bare TiN(100), MoCl5 adsorbed on a full inhibitor layer of butylsilane (bound by SiH3(nBu) → SiC4H11* + ½ H2; 5.6 per nm²), less one molecule per cell,, 1.78 nm² cell
functional: rev-vdW-DF2//r2SCAN+rVV10
remark: not checked against measurements; the adsorbed precursor is ionized, so this holds only at about one per cell
molecular E_ads, negative for exothermic adsorption: -0.92 eV

hydroxyl-covered (-111) face of monoclinic-phase HfO2 with 2.3 singly coordinated and 2.3 bridging OH species per nm², tetrakis(ethylmethylamido)hafnium adsorbed, 1.31 nm² cell
functional: transition-state theory on ωB97M-V//r2SCAN+rVV10
remark: not checked against measurements
molecular desorption activation energy from the local Arrhenius slope at 250 °C: 2.57 eV
log10 of the molecular desorption rate constant in s⁻¹ at 150 °C: -5.4
log10 of the molecular desorption rate constant in s⁻¹ at 250 °C: 0.5
log10 of the molecular desorption rate constant in s⁻¹ at 350 °C: 4.4
log10 of the molecular desorption rate constant in s⁻¹ at 450 °C: 7.3

clean W(110), reaction MoCp2H2 → C10H11Mo* + H* (by C-H scission; MoCp2H2 = bis(cyclopentadienyl)dihydridomolybdenum) at a full inhibitor layer of aniline (bound by aniline → C6H6N* + ½ H2; 2.7 per nm²), 1.48 nm² cell
functional: r2SCAN+rVV10
remark: not checked against measurements; the inhibitors move aside, over an unknown barrier
reaction energy from the separated reactants to the adsorbed products: -0.41 eV

amorphous SiO2 with 4.1 OH per nm², reaction O-H* + Ta(NtBu)(NMe2)3 → O-Ta(NtBu)(NMe2)2* + HNMe2 (Ta(NtBu)(NMe2)3 = (tert-butylimido)tris(dimethylamido)tantalum) at a full inhibitor layer of (dimethylamino)trimethylsilane (bound by SiMe3(NMe2) + H* → SiC3H9* + C2H7N; 2.8 per nm²), 1.45 nm² cell
functional: rev-vdW-DF2//r2SCAN+rVV10
remark: not checked against measurements; one patch of a glass that a learned potential made; the slab has a lower form
reaction energy from the separated reactants to the adsorbed products: 0.90 eV
reaction energy from the separated reactants to the separated products: 1.04 eV